Computed values

[DFT-r2SCAN] ordered Ga2Te2.5Se0.5 (space group Cm, #8) (remark: doubtful: it includes the strain energy of another functional's geometry): energy of mixing from Ga2Se3 and Ga2Te3 in the C2/m structure = 14.99 meV/atom